Computed values

According to DFT (r2SCAN), GeSb2Se2Te2 (R-3m) (at 0.5 GPa) has a density of states within about 0.2 eV of the Fermi level of 0.451 states/eV per atom.

At the DFT (PBEsol) level, trigonal CdPbTeO6 (P312) shows a formation energy of -0.97 eV/atom.

According to r2SCAN+D3(BJ), Magnéli phase V8O15 (+2.25% uniaxial strain along [010]) has a density of states within about 0.4 eV of the Fermi level of 0.400 states/eV per atom, a spin polarisation near the Fermi level of 99.81 % and a largest spin moment on one atom of 1.222 μB.

At the DFT (r2SCAN) level, rhombohedral CoNi3GeSi3 (R3) (-3% biaxial strain in the (0001) plane) shows a strain normal to the (0001) plane of 3.119 %.